Calculated properties

| formula | case | functional | remark | shift of the onset of the O K-edge absorption (relative to the same atom without the defect) [eV] | shift of the centroid of the O K-edge absorption (relative to the same atom without the defect) [eV] |
|---|---|---|---|---|---|
| InGaZnO4 in a low-density amorphous state at 5.24 g/cm³ | O atom (neighbours Ga at 1.80 Å (which has 4 O), Zn at 1.91 Å (2 O), In at 2.12 Å (5 O); 3.22 Å from the defect) at an O vacancy (charge 0; the missing O was bonded to 2 In, 1 Ga and 1 Zn; nearest metals Ga at 1.6 Å, Zn at 1.7 Å, In at 2.5 Å, In at 3.2 Å and Ga at 3.8 Å) | r2SCAN with half a core hole | such values missed their lab check; a learned potential made the glass | -0.64 | 0.08 |